Calculated properties

| compound | space group | case | functional | strain energy [meV per atom] | mean biaxial stress (tension positive) [GPa] |
|---|---|---|---|---|---|
| HfSnS2Se2 | P-3m1 | ε_biax = -1% in the (0001) plane | rev-vdW-DF2 | 2.230 | -1.387 |